Relaxed structures from a DFT study of Zn on Hf's site near the interface of amorphous HfO2 on amorphous InGa3Zn2O8

They can include metastable forms and reference structures, such as a clean host or a free molecule. Learned potentials proposed many of the starting structures, and made any amorphous part.

A periodic cell (Ga30Hf39In10O160Zn21), relaxed in r2SCAN:
260
Lattice="11 0 0 0 11 0 0 0 25.96" pbc="T T T"
O 6.251 8.423 0.028
Ga 0.832 4.828 0.224
O 0.597 1.329 0.37
Ga 1.8 9.338 0.554
O 4.274 10.988 0.663
O 4.495 5.741 0.752
O 0.506 8.054 0.843
O 3.437 8.455 0.925
Zn 4.757 1.891 0.98
O 10.257 5.817 0.972
In 9.693 2.443 1.079
O 7.685 9.966 1.335
Zn 7.257 0.854 1.711
O 1.827 5.522 1.684
O 7.169 5.865 1.71
Zn 7.083 7.968 1.772
In 9.797 9.821 1.806
O 1.052 10.376 1.919
Ga 1.395 1.315 2.107
O 6.214 2.613 2.147
Zn 5.721 4.569 2.108
Ga 4.513 9.771 2.087
O 3.154 2.041 2.165
Ga 0.51 6.78 2.285
O 9.026 7.793 2.303
O 9.341 0.86 2.444
O 0.587 3.067 2.354
Ga 8.886 5.601 2.527
In 3.47 6.776 2.476
O 8.872 3.717 2.555
Zn 2.642 3.856 2.69
O 5.252 8.082 2.851
O 5.776 0.063 2.983
O 1.708 7.864 3.175
O 4.251 4.906 3.379
O 3.355 10.171 3.465
Zn 7.562 2.826 3.644
O 10.58 5.811 3.569
Zn 4.05 1.016 3.687
Ga 1.51 9.683 3.709
Ga 0.188 4.089 3.882
O 10.335 9.653 3.95
O 1.19 0.78 4.026
O 8.152 6.081 4.26
In 10.106 0.818 4.473
O 1.92 4.298 4.548
In 9.089 7.961 4.459
Ga 6.776 10.672 4.46
Ga 5.509 7.873 4.696
O 7.14 8.907 4.677
O 8.034 1.034 4.875
O 3.509 6.928 4.851
O 10.279 2.971 5.014
O 6.585 3.584 5.073
Ga 3.48 5.082 5.157
O 3.681 1.965 5.261
Ga 7.253 5.193 5.557
O 1.691 9.397 5.58
O 5.915 6.428 5.726
O 5.924 0.294 5.963
In 1.916 1.185 6.01
Zn 5.056 2.916 6.141
Ga 2.826 8.087 6.088
O 4.643 8.724 6.302
O 9.802 7.924 6.399
O 10.864 0.317 6.487
Ga 7.523 1.187 6.745
Zn 0.081 9.32 6.67
Ga 10.482 3.436 6.786
O 4.062 4.543 6.831
O 10.72 5.21 7.101
Ga 4.826 10.401 7.089
O 8.094 5.14 7.205
O 1.056 2.596 7.328
O 3.136 0.049 7.41
Zn 5.719 7.277 7.404
O 9.111 2.314 7.465
O 6.319 2.387 7.525
Ga 9.266 6.568 7.521
O 2.158 7.478 7.683
O 8.389 10.757 7.652
Ga 9.986 0.679 8.12
Zn 1.057 5.9 8.201
O 7.487 7.619 8.177
O 0.573 9.826 8.592
O 5.853 10.352 8.596
Ga 4.301 4.721 8.741
Ga 7.556 9.415 8.736
In 7.792 3.607 8.759
O 4.641 6.728 8.903
Ga 2.331 10.381 8.929
Zn 1.908 2.653 8.963
Zn 5.546 1.599 9.128
O 3.898 2.89 9.127
O 10.372 6.947 9.075
O 6.095 4.667 9.442
Ga 2.942 7.447 9.426
O 2.488 5.518 9.556
O 7.355 1.769 9.736
O 3.555 9.222 9.697
O 10.121 1.008 9.931
O 9.417 4.199 9.899
Ga 10.846 8.716 9.906
O 9.063 9.286 9.93
O 2.082 0.822 9.995
In 6.472 6.618 10.133
Ga 9.729 5.876 10.499
O 6.556 8.811 10.458
O 1.424 7.862 10.581
Ga 5.052 9.932 10.648
O 4.954 0.765 10.715
O 1.433 3.248 10.725
Ga 8.475 0.974 10.884
Zn 0.627 0.406 11.148
O 8.328 6.831 11.131
In 3.448 2.105 11.203
Ga 2.028 4.968 11.4
Ga 8.15 8.738 11.529
O 0.069 5.362 11.645
In 10.555 3.181 11.685
O 3.706 4.125 11.701
O 0.066 9.614 11.781
O 5.387 6.539 11.921
O 8.718 2.371 12.012
O 8.182 10.616 12.083
Ga 1.124 8.126 12.47
O 4.913 9.616 12.499
Ga 5.03 4.929 12.635
O 0.14 1.303 12.804
O 2.114 6.387 12.775
O 2.959 1.089 12.924
Zn 5.719 7.944 13.189
O 7.634 8.401 13.303
Zn 10.07 10.631 13.273
O 1.107 3.738 13.351
O 6.149 3.764 13.444
O 10.603 7.464 13.394
Zn 7.893 3.089 13.502
Zn 3.527 10.315 13.589
O 9.39 4.462 13.759
Hf 0.104 5.518 13.822
Zn 7.094 10.367 13.796
O 2.196 8.712 13.952
Hf 1.687 2.019 14.151
O 4.185 5.253 14.305
Zn 9.04 7.696 14.549
Hf 3.086 6.894 14.638
O 8.726 10.76 14.712
O 4.901 7.792 14.932
O 0.112 10.537 15.018
O 5.368 1.887 15.175
O 8.648 2.436 15.26
O 1.522 5.744 15.3
O 5.876 10.279 15.266
Hf 5.157 3.796 15.353
O 2.895 10.913 15.371
O 2.932 3.034 15.484
O 9.987 6.052 15.639
O 0.586 1.857 15.848
Hf 8.887 4.332 15.889
O 6.942 4.979 15.851
Hf 9.757 0.907 16.029
O 7.96 7.973 16.102
Hf 1.448 9.486 16.088
Hf 4.624 0.526 16.343
Hf 6.069 8.626 16.477
O 2.58 7.696 16.555
O 10.903 8.153 16.77
O 10.872 4.062 16.962
Hf 0.612 6.24 17.06
Hf 1.773 3.001 17.175
O 5.143 4.005 17.36
O 9.774 10.418 17.5
O 5.348 7.095 17.648
O 4.614 9.661 17.574
O 5.937 1.096 17.779
O 8.353 4.27 17.831
Hf 9.009 8.499 17.805
O 1.939 10.163 17.846
O 3.395 1.762 17.859
O 9.458 1.866 17.867
Hf 6.677 5.489 17.95
O 2.078 4.857 18.001
O 7.223 9.517 18.072
Hf 3.548 8.025 18.419
O 0.935 1.801 18.682
O 8.118 6.807 18.697
Hf 5.164 2.716 18.928
Hf 10.027 3.627 18.889
O 10.678 5.739 18.877
O 1.581 7.497 18.986
Hf 10.075 0.461 19.198
Hf 2.566 0.472 19.336
Hf 6.47 10.956 19.387
O 10.064 8.393 19.569
O 6.107 4.584 19.665
O 3.764 6.387 19.697
O 6.877 2.021 19.893
Hf 1.718 5.604 19.935
O 4.546 0.889 20.038
O 3.247 9.388 20.032
O 0.713 10.733 20.196
O 8.395 10.777 20.158
O 0.678 3.904 20.345
O 8.85 4.5 20.311
Hf 9.393 6.477 20.439
O 9.791 2.072 20.463
O 4.04 3.411 20.483
Hf 0.872 8.737 20.537
O 6.124 9.758 21.035
O 2.278 1.557 21.167
Hf 7.516 3.317 21.28
Hf 4.664 5.291 21.259
O 0.348 6.758 21.277
O 8.002 7.676 21.333
Hf 0.481 2.284 21.527
O 2.589 5.567 21.778
Hf 4.311 9.027 21.866
Hf 8.118 9.608 21.855
O 5.235 7.177 22.026
O 10.257 9.418 21.979
Hf 4.112 1.989 22.051
O 6.563 4.91 22.115
O 2.236 8.418 22.134
O 6.129 2.152 22.523
O 9.087 5.727 22.494
O 4.141 10.939 22.533
O 8.611 2.838 22.94
O 4.165 3.973 22.949
Hf 7.209 6.68 22.977
O 0.405 3.47 23.13
Hf 1.586 6.743 23.1
O 0.391 0.928 23.244
O 7.206 8.705 23.535
O 8.675 10.76 23.515
Hf 10.667 10.137 23.779
Hf 9.603 4.375 23.88
O 3.126 1.701 24.044
O 0.309 8.184 24.003
O 4.248 8.908 24.016
Hf 7.051 2.203 24.389
O 3.066 6.367 24.429
O 0.276 5.774 24.534
O 5.763 5.974 24.499
Hf 3.89 10.844 24.565
O 6.034 0.305 24.666
Hf 1.221 2.187 24.66
Hf 4.098 4.493 24.833
O 8.447 6.555 24.765
O 1.886 10.265 24.948
O 8.01 3.896 25.111
Hf 7.481 9.984 25.163
O 5.389 3.008 25.411
Hf 10.161 7.338 25.424
Hf 4.614 7.46 25.371
O 10.637 3.491 25.528
O 2.293 3.815 25.498
O 9.591 9.412 25.53
Zn 7.167 5.455 25.82
O 8.155 1.249 25.88

A periodic cell (Ga30Hf39In10O160Zn21, charge -2), relaxed in r2SCAN:
260
Lattice="11 0 0 0 11 0 0 0 25.96" pbc="T T T"
O 6.231 8.436 0.035
Ga 0.827 4.832 0.212
O 0.603 1.329 0.374
Ga 1.792 9.343 0.557
O 4.262 10.989 0.665
O 4.485 5.752 0.754
O 0.497 8.059 0.838
O 3.425 8.459 0.93
Zn 4.762 1.888 0.984
O 10.249 5.818 0.962
In 9.703 2.446 1.084
O 7.689 9.977 1.328
Zn 7.268 0.864 1.703
O 1.816 5.525 1.673
O 7.159 5.862 1.717
Zn 7.076 7.977 1.778
In 9.788 9.827 1.81
O 1.043 10.376 1.924
Ga 1.393 1.311 2.116
O 6.225 2.603 2.133
Ga 4.506 9.772 2.089
O 3.151 2.038 2.161
Zn 5.738 4.556 2.158
Ga 0.501 6.783 2.276
O 9.029 7.795 2.303
O 0.587 3.066 2.352
O 9.35 0.868 2.454
Ga 8.879 5.61 2.53
In 3.462 6.772 2.479
O 8.879 3.725 2.551
Zn 2.632 3.851 2.684
O 5.243 8.084 2.853
O 5.763 0.059 2.973
O 1.699 7.865 3.164
O 4.232 4.901 3.367
O 3.344 10.171 3.465
Zn 7.579 2.818 3.646
O 10.576 5.813 3.561
Zn 4.048 1.013 3.696
Ga 1.501 9.682 3.717
Ga 0.174 4.09 3.877
O 1.185 0.781 4.031
O 10.325 9.66 3.951
O 8.152 6.094 4.259
Ga 6.773 10.683 4.448
In 10.101 0.818 4.496
O 1.904 4.304 4.535
In 9.086 7.967 4.465
Ga 5.504 7.885 4.699
O 7.138 8.918 4.658
O 3.497 6.914 4.839
O 8.023 1.048 4.871
O 10.27 2.977 5.012
O 6.525 3.651 4.968
O 3.665 2.001 5.237
Ga 3.467 5.069 5.154
Ga 7.244 5.197 5.55
O 1.668 9.362 5.574
O 5.923 6.452 5.73
O 5.897 0.295 5.933
In 1.915 1.227 6.016
Zn 5.061 2.936 6.119
Ga 2.809 8.061 6.086
O 4.621 8.716 6.283
O 9.794 7.924 6.401
O 10.882 0.329 6.499
Zn 0.072 9.323 6.689
Ga 7.503 1.174 6.761
Ga 10.467 3.45 6.79
O 4.059 4.56 6.823
O 10.714 5.224 7.088
Ga 4.809 10.395 7.065
O 8.093 5.12 7.188
O 1.063 2.643 7.318
O 3.12 0.047 7.386
O 9.122 2.308 7.448
Zn 5.705 7.273 7.419
O 6.326 2.41 7.466
Ga 9.247 6.565 7.527
O 8.408 10.725 7.594
O 2.149 7.451 7.678
Ga 9.964 0.685 8.131
Zn 1.036 5.885 8.23
O 7.489 7.606 8.169
O 5.864 10.322 8.537
O 0.574 9.812 8.591
Ga 4.294 4.706 8.748
Ga 7.553 9.414 8.719
In 7.769 3.567 8.764
O 4.63 6.712 8.908
Ga 2.326 10.383 8.919
Zn 1.892 2.669 8.971
Zn 5.55 1.534 9.093
O 3.874 2.901 9.111
O 10.367 6.948 9.077
O 6.093 4.663 9.444
Ga 2.925 7.436 9.427
O 7.408 1.67 9.608
O 2.467 5.519 9.578
O 3.556 9.209 9.642
O 10.129 1.01 9.935
O 9.403 4.215 9.869
Ga 10.837 8.723 9.921
O 9.055 9.287 9.912
O 2.071 0.819 9.987
In 6.47 6.611 10.143
O 6.532 8.804 10.44
Ga 9.714 5.879 10.504
O 1.422 7.877 10.587
O 4.931 0.72 10.7
O 1.41 3.242 10.733
Ga 5.016 9.902 10.676
Ga 8.45 1.005 10.886
O 8.326 6.854 11.13
Zn 0.616 0.415 11.152
In 3.466 2.084 11.179
Ga 2.021 4.941 11.433
Ga 8.125 8.776 11.521
O 0.051 5.364 11.649
In 10.531 3.183 11.692
O 3.712 4.105 11.699
O 0.06 9.618 11.79
O 5.409 6.512 11.934
O 8.691 2.405 12
O 8.114 10.63 12.043
Ga 1.126 8.129 12.482
O 4.791 9.5 12.475
Ga 5.042 4.9 12.635
O 0.157 1.321 12.812
O 2.117 6.392 12.774
O 2.981 1.112 12.935
Zn 5.719 7.931 13.206
O 1.141 3.769 13.335
O 7.626 8.412 13.299
Zn 10.106 10.647 13.315
O 10.603 7.465 13.397
O 6.171 3.763 13.469
Zn 7.912 3.04 13.554
Zn 3.522 10.326 13.59
O 9.403 4.472 13.777
Hf 0.102 5.525 13.829
Zn 7.127 10.39 13.819
O 2.18 8.691 13.99
Hf 1.695 2.045 14.138
O 4.181 5.234 14.295
Zn 9.041 7.726 14.528
Hf 3.1 6.883 14.647
O 8.732 10.835 14.695
O 4.918 7.754 14.963
O 0.179 10.524 15.046
O 5.401 1.893 15.184
O 8.683 2.465 15.306
O 1.534 5.733 15.305
O 5.867 10.261 15.28
Hf 5.16 3.796 15.358
O 2.944 10.897 15.39
O 2.959 3.042 15.495
O 10.01 6.065 15.659
O 0.608 1.893 15.838
Hf 8.897 4.353 15.898
O 6.945 4.999 15.875
Hf 9.787 0.881 16.006
O 7.976 7.975 16.098
Hf 1.473 9.493 16.064
Hf 4.658 0.517 16.33
Hf 6.085 8.624 16.476
O 2.609 7.66 16.578
O 10.931 8.148 16.798
O 10.878 4.074 16.986
Hf 0.629 6.237 17.059
Hf 1.781 2.993 17.165
O 5.151 4.011 17.374
O 9.789 10.409 17.503
O 4.665 9.67 17.635
O 5.366 7.102 17.676
O 5.957 1.109 17.782
Hf 9.041 8.489 17.792
O 3.406 1.766 17.868
O 9.475 1.858 17.875
O 8.359 4.269 17.851
O 1.986 10.13 17.864
O 2.089 4.848 18.015
Hf 6.682 5.489 17.955
O 7.258 9.513 18.07
Hf 3.561 8.033 18.42
O 0.951 1.786 18.69
O 8.136 6.804 18.704
Hf 5.169 2.708 18.927
Hf 10.031 3.623 18.886
O 10.695 5.744 18.897
O 1.596 7.498 19.013
Hf 10.074 0.457 19.193
Hf 2.574 0.461 19.321
Hf 6.467 10.935 19.363
O 10.071 8.395 19.58
O 6.123 4.573 19.682
O 3.775 6.38 19.705
O 6.877 2.013 19.904
Hf 1.725 5.6 19.932
O 4.552 0.883 20.039
O 3.251 9.383 20.058
O 0.716 10.735 20.205
O 8.389 10.776 20.159
O 8.87 4.5 20.338
O 0.689 3.897 20.354
Hf 9.401 6.481 20.441
O 9.798 2.065 20.467
O 4.048 3.408 20.491
Hf 0.883 8.739 20.536
O 6.121 9.746 21.024
O 2.292 1.541 21.178
Hf 7.509 3.323 21.269
Hf 4.665 5.291 21.26
O 0.348 6.761 21.293
O 8.004 7.675 21.344
Hf 0.495 2.269 21.51
O 2.591 5.568 21.785
Hf 8.112 9.611 21.849
Hf 4.316 9.028 21.868
Hf 4.12 1.984 22.048
O 5.232 7.177 22.034
O 10.25 9.42 21.983
O 6.564 4.915 22.126
O 2.235 8.424 22.15
O 6.133 2.154 22.531
O 9.085 5.742 22.53
O 4.164 10.939 22.543
O 8.614 2.826 22.93
O 4.164 3.97 22.956
Hf 7.203 6.689 22.988
O 0.416 3.455 23.123
Hf 1.584 6.747 23.096
O 0.39 0.923 23.246
O 7.171 8.724 23.524
O 8.667 10.758 23.514
Hf 10.658 10.136 23.777
Hf 9.619 4.349 23.854
O 3.128 1.696 24.047
O 0.305 8.186 24.006
O 4.233 8.908 24.024
Hf 7.057 2.216 24.391
O 3.057 6.366 24.434
O 0.265 5.773 24.527
O 5.752 5.977 24.504
Hf 3.892 10.841 24.571
O 6.037 0.315 24.687
Hf 1.226 2.178 24.659
Hf 4.098 4.497 24.836
O 8.404 6.638 24.796
O 1.883 10.271 24.952
O 8.008 3.93 25.079
Hf 7.477 9.981 25.163
O 5.391 3.015 25.414
Hf 10.152 7.34 25.421
Hf 4.604 7.46 25.381
O 10.637 3.487 25.522
O 2.29 3.814 25.494
O 9.591 9.422 25.529
Zn 7.165 5.47 25.825
O 8.177 1.278 25.869

A periodic cell (Ga30Hf39In10O160Zn21), relaxed in r2SCAN:
260
Lattice="11 0 0 0 11 0 0 0 25.96" pbc="T T T"
O 6.284 8.364 0.007
Ga 0.862 4.814 0.208
O 0.617 1.304 0.365
Ga 1.815 9.321 0.543
O 4.27 10.968 0.644
O 4.511 5.718 0.725
O 0.568 7.99 0.784
O 3.458 8.437 0.902
Zn 4.756 1.868 0.977
O 10.266 5.799 0.954
In 9.707 2.429 1.08
O 7.682 9.941 1.33
Zn 7.268 0.841 1.71
O 1.835 5.487 1.684
O 7.177 5.855 1.703
Zn 7.084 7.952 1.789
In 9.781 9.809 1.818
O 1.031 10.337 1.913
Ga 1.397 1.284 2.107
O 6.213 2.606 2.127
Zn 5.715 4.558 2.087
Ga 4.505 9.761 2.08
O 3.153 2.014 2.164
Ga 0.508 6.756 2.266
O 9.058 7.774 2.305
O 9.338 0.848 2.447
O 0.584 3.03 2.359
Ga 8.894 5.587 2.52
In 3.47 6.756 2.462
O 8.877 3.703 2.552
Zn 2.646 3.826 2.698
O 5.24 8.071 2.849
O 5.765 0.052 2.969
O 1.706 7.845 3.147
O 4.248 4.894 3.37
O 3.342 10.16 3.457
Zn 7.538 2.843 3.632
O 10.586 5.787 3.56
Zn 4.054 1.003 3.699
Ga 1.502 9.656 3.71
Ga 0.18 4.064 3.873
O 1.181 0.757 4.026
O 10.313 9.64 3.966
O 8.156 6.064 4.253
Ga 6.766 10.66 4.446
In 10.097 0.802 4.478
In 9.08 7.942 4.473
O 1.909 4.271 4.555
Ga 5.478 7.886 4.7
O 7.128 8.897 4.661
O 8.029 1.009 4.886
O 3.49 6.902 4.85
O 10.264 2.964 5.022
O 6.581 3.574 5.085
O 3.684 1.99 5.248
Ga 3.476 5.054 5.157
Ga 7.22 5.197 5.533
O 1.64 9.333 5.567
O 5.918 6.46 5.731
O 5.894 0.278 5.939
In 1.909 1.244 5.991
Ga 2.791 8.048 6.09
Zn 5.054 2.908 6.191
O 4.602 8.713 6.301
O 9.75 7.905 6.439
O 10.845 0.323 6.499
Ga 7.496 1.148 6.733
Zn 0.044 9.309 6.668
Ga 10.455 3.417 6.793
O 4.081 4.556 6.836
Ga 4.78 10.4 7.071
O 7.986 5.192 7.223
O 1.047 2.627 7.317
O 10.583 5.167 7.263
O 3.073 0.033 7.355
Zn 5.678 7.259 7.424
O 9.094 2.328 7.53
O 6.331 2.328 7.56
Ga 9.158 6.607 7.607
O 2.088 7.461 7.68
O 8.355 10.775 7.72
Ga 9.977 0.655 8.145
Zn 0.972 5.922 8.235
O 7.434 7.646 8.262
O 0.483 9.818 8.606
O 5.822 10.383 8.565
In 7.676 3.634 8.667
Ga 4.242 4.709 8.777
Ga 7.496 9.452 8.83
O 4.596 6.735 8.921
Ga 2.259 10.376 8.874
Zn 1.841 2.652 8.987
O 3.83 2.888 9.099
Zn 5.598 1.469 9.171
O 10.26 6.944 9.179
Ga 2.891 7.441 9.42
O 6.013 4.685 9.524
O 2.416 5.51 9.543
O 3.503 9.219 9.59
O 2.064 0.802 9.97
O 10.109 1.005 9.951
Ga 10.768 8.736 9.969
O 8.992 9.393 10.05
O 7.273 2.022 10.076
In 6.449 6.671 10.177
O 8.758 4.377 10.304
O 6.507 8.921 10.529
O 1.384 7.848 10.588
Ga 9.624 5.932 10.665
Ga 4.902 9.895 10.693
O 4.934 0.709 10.775
O 1.333 3.199 10.76
Ga 8.525 1.018 10.964
Zn 0.635 0.414 11.147
In 3.464 2.115 11.136
O 8.265 6.974 11.241
Ga 1.964 4.928 11.36
O 3.661 4.164 11.608
Zn 7.46 3.54 11.668
O 0.033 5.295 11.664
Ga 8.068 8.867 11.675
O 0.06 9.609 11.786
O 5.319 6.664 11.93
In 10.632 3.109 12.069
O 8.809 2.304 12.218
O 8.195 10.742 12.327
O 4.574 9.393 12.428
Ga 1.108 8.108 12.475
Ga 4.911 5.042 12.552
O 2.12 6.368 12.795
O 3.11 1.131 12.905
O 0.308 1.19 12.912
O 6.227 3.881 13.058
Zn 5.769 8.076 13.23
Zn 10.071 10.666 13.261
O 1.347 3.724 13.397
O 10.601 7.393 13.373
O 7.654 8.443 13.419
Zn 3.443 10.284 13.578
O 9.755 4.172 13.858
Hf 0.247 5.515 13.856
Zn 6.863 0.4 13.95
O 2.085 8.669 14.036
Hf 1.875 1.971 14.174
O 4.241 5.191 14.322
Zn 9.033 7.666 14.534
Hf 3.133 6.89 14.648
O 8.58 1.097 14.663
O 5.594 1.798 14.846
O 4.896 7.799 14.95
Hf 5.45 3.772 15.118
O 10.726 10.293 15.068
O 5.846 10.349 15.229
O 2.805 10.943 15.312
O 1.616 5.688 15.351
O 8.432 2.22 15.607
O 3.175 2.78 15.561
O 7.077 4.997 15.613
O 10.022 6.032 15.606
Hf 8.973 4.303 15.732
O 0.673 1.773 15.855
O 7.967 7.98 16.123
Hf 1.356 9.452 16.051
Hf 4.57 0.665 16.237
Hf 9.928 0.873 16.206
Hf 6.071 8.719 16.42
O 2.551 7.71 16.544
O 10.886 8.107 16.811
O 10.926 4.02 16.93
O 5.345 3.897 17.133
Hf 0.636 6.223 17.069
Hf 1.835 2.978 17.193
O 4.578 9.729 17.496
O 5.373 7.136 17.595
O 9.815 10.401 17.597
O 5.925 1.103 17.683
O 8.405 4.272 17.688
Hf 6.732 5.522 17.819
Hf 8.997 8.476 17.821
O 1.897 10.185 17.789
O 3.437 1.771 17.897
O 9.515 1.834 17.976
O 2.124 4.828 18.014
O 7.227 9.549 18.056
Hf 3.564 8.054 18.371
O 0.996 1.829 18.683
O 8.138 6.788 18.68
Hf 5.217 2.761 18.84
Hf 10.046 3.636 18.855
O 10.696 5.732 18.852
O 1.591 7.497 18.967
Hf 2.599 0.45 19.315
Hf 10.058 0.432 19.332
Hf 6.448 10.979 19.352
O 6.022 4.697 19.474
O 10.062 8.38 19.586
O 3.77 6.433 19.679
O 6.904 2.061 19.823
Hf 1.745 5.615 19.926
O 4.6 0.885 20.009
O 3.262 9.399 19.994
O 8.805 4.481 20.212
O 0.749 10.73 20.204
O 8.354 10.797 20.194
O 0.671 3.926 20.337
O 4.111 3.397 20.436
Hf 9.407 6.44 20.426
O 9.803 2.084 20.535
Hf 0.88 8.721 20.523
O 6.128 9.724 20.992
O 2.326 1.564 21.14
Hf 4.704 5.284 21.176
Hf 7.621 3.229 21.305
O 0.365 6.744 21.263
O 8.025 7.638 21.323
Hf 0.54 2.315 21.533
O 2.62 5.545 21.753
Hf 4.331 8.996 21.843
Hf 8.1 9.57 21.857
Hf 4.17 1.971 22.01
O 6.608 4.857 21.994
O 5.271 7.143 22.009
O 10.254 9.435 21.951
O 2.26 8.392 22.1
O 9.105 5.638 22.431
O 6.197 2.099 22.495
O 4.165 10.913 22.502
O 4.217 3.944 22.902
Hf 7.223 6.617 22.941
O 8.658 2.798 22.987
O 0.447 3.471 23.14
Hf 1.611 6.719 23.081
O 0.407 0.917 23.229
O 7.235 8.642 23.53
O 8.669 10.726 23.511
Hf 10.666 10.13 23.76
Hf 9.613 4.38 23.916
O 3.15 1.68 24.014
O 0.305 8.166 23.955
O 4.27 8.881 23.991
Hf 7.078 2.162 24.403
O 3.095 6.338 24.397
O 0.306 5.761 24.522
O 5.792 5.93 24.464
Hf 3.904 10.821 24.541
O 6.048 0.264 24.659
Hf 1.248 2.162 24.657
O 8.508 6.447 24.705
Hf 4.126 4.456 24.787
O 1.901 10.245 24.931
O 8.018 3.862 25.131
Hf 7.488 9.943 25.169
O 5.4 2.97 25.389
Hf 10.183 7.327 25.403
Hf 4.635 7.429 25.354
O 10.664 3.47 25.529
O 2.32 3.796 25.476
O 9.603 9.38 25.525
Zn 7.182 5.44 25.817
O 8.179 1.216 25.873
